Formula & Space group & System & Theory & Remark & Result \\
\hline
hydroxylated bixbyite In2O3(111), with 3.4 bridging OH per nm² & - & F atom (in F5W; bonded to W; F-W 1.89 Å) of the adsorbed product of the step O-H* + WF6 → O-WF5* + HF, coverage 0.56 per nm² & r2SCAN ΔSCF on r2SCAN+rVV10 geometries & its lab check passed, but had no case like this; the product may have lower forms; less sure, as electrons probably drifted into a level that the hole pulls down & F 1s core ionization energy (relative to the vacuum level of the surface with no adsorbate, calibrated using one experimental peak) 689.59 eV \\
amorphous In-Ga-Zn oxide (In:Ga:Zn = 2:1:1) & - & In atom (bonded to 5 O; 3.18 Å from the defect) at two interstitial H from a split H2 (charge 0; as one H on metal and a hydroxyl; the metals nearest to either H are In at 1.7 Å, Zn at 2.5 Å, Ga at 2.6 Å, In at 2.6 Å and Ga at 3.0 Å) & HSE06 on r2SCAN geometries & such values missed their lab check, which had only other elements; a learned potential made the glass; the structure isn't a minimum in HSE06 & C_Q (e²qQ/h) of ¹¹⁵In 306 MHz \\
single Cd atom on free-standing monolayer 1H-MoTe$_2$ with a single Mo vacancy & - & at its energetically most favourable site & r2SCAN+rVV10 & - & atom-to-midplane distance of the sheet 0.00 Å; net atomic charge of Cd from Bader analysis 0.56 e; Cd magnetic moment (Hirshfeld) 0.07 μ_B; net spin moment 4 μ_B; shortest Cd–Te distance d$_{min}$ 2.88 Å \\
gaseous NiO & - & name: nickel monoxide & binary-encounter-Bethe (BEB) theory on G0W0 levels//ωB97X-D3(BJ) & not checked against measurements & maximum total electron ionization cross section σ$_{max}$ 5.96 Å²; electron energy E$_{max}$ at peak ionization cross section 111 eV \\
θ-Al2O3 & C2/m & N on O's site next to a vacancy of Al, charge +1, spin 1/2, on the Al site with 4 O at a mean 1.77 Å and the O site with 3 Al at a mean 1.83 Å, about C1 symmetry, nucleus: Al with 6 O at 1.85 to 2.00 Å, part of the defect, 2.73 Å from the atom with the most spin & DD-PBE0 on HSE06 geometries & - & e²qQ/h of ²⁷Al 6.36 MHz; Voronoi atomic spin population ρ 0.000 electrons \\
Al$_2$O$_3$ on GaAs(001) (Ga-term.) & - & O atom (bonded to 1 Al at 1.78 Å and 2 Ga at 1.85 to 2.26 Å; 2.3 Å from the defect's centre; 0.2 Å into the amorphous Al2O3 from the interface) at a Ga dangling bond (backed by two As and one O) (charge -1; 0.2 Å into the GaAs from the interface) in a stack & PBEsol ΔSCF on HSE06 geometries & atoms' shifts narrowly missed their lab check; one small model of the interface; includes a wider rearrangement of the stack & ΔE$_B$(O 1s) relative to the same atom in the defect-free system -0.83 eV; O 1s ΔBE, initial-state part (with defect minus without, same atom) -0.71 eV; final-state contribution to the O 1s core-level shift relative to the same atom without the defect -0.12 eV \\
GaAs & - & V$_{\mathrm{Ga}}$–As$_{\mathrm{Ga}}$ complex, charge 0, spin 1/2, about C1 symmetry, nucleus: As with 4 Ga at 2.45 to 2.47 Å, 4.05 Å from the atom with the most spin & HSE06 & probably depends on the cell's size; rough, as it's sensitive to the k-mesh & C$_Q$(⁷⁵As) 9.98 MHz; nuclear quadrupole coupling asymmetry η 0.49 \\
loss of one H atom from adsorbed CHCHCHCHCCH to the Ir(100) surface, leaving CHCHCCHCCH* and H* & - & - & harmonic transition-state theory on optB88-vdW//rev-vdW-DF2 & the same calculation in rev-vdW-DF2 missed its lab check on barriers & log10 of the forward rate constant in s⁻¹ at 200 °C 6.6; log10 of the forward rate constant in s⁻¹ at 300 °C 7.8; log10 of the forward rate constant in s⁻¹ at 400 °C 8.7; common logarithm of the rate constant of the back reaction in s⁻¹ per site, at 300 °C and unit coverages 6.0 \\
NH$_2$/NH-terminated β-Si$_3$N$_4$(0001) (6.0 and 6.0 nm⁻², respectively) & - & reaction N-H* + SiH3(NsBu2) → N-SiH3* + HNsBu2 (first ligand exchange; NsBu2 = di-sec-butylamido), calculated in a cell of 1.50 square nanometers & r2SCAN+rVV10 & - & ε$_{HOMO}$ of the starting slab relative to the vacuum level -4.24 eV; lowest unoccupied orbital energy of the unreacted slab on the vacuum scale -0.54 eV; change in the slab's outward dipole per supercell on going from the initial surface to the saddle point -0.01 e Å \\
fluorinated ZnO(10-10) (wurtzite) with F at 11.9 per nm² & - & C atom (bonded to 3 H and C) of intact adsorbed acetic acid, adsorbate coverage of 0.75 per nm² & PBEsol ΔSCF on r2SCAN+rVV10 geometries & not checked against measurements; the surface is metastable, as it has a lower form & C 1s CLS vs. the C site with 3 H and one C as bonded neighbors in gas-phase AcOH -0.22 eV \\
GaN & - & V$_{\mathrm{Ga}}$–Mg$_{\mathrm{Ga}}$ complex, overall spin moment 2 μB when the defect charge is -2, 1 μB when it is -3 & DD-r2SCAN & the pair isn't bound at some charges & ε(2−/3−) − E$_v$ 2.48 eV; E$_c$ − ε(2−/3−) 1.21 eV \\
a Si dangling bond (backed by three Si) with B in place of the Si near the interface of HfO2 on Si(001) & - & 0.7 Å into the Si from interface 2, the lower (001) face of Si against HfO2 & HSE06 & one site in one model & net spin magnetic moment in charge state 0 0.00 μ_B; shortest bond length of the B atom, to Si, charge state 0 2.012 Å; intrinsic atomic orbital (IAO) partial charge of B in charge state 0 -0.49 e \\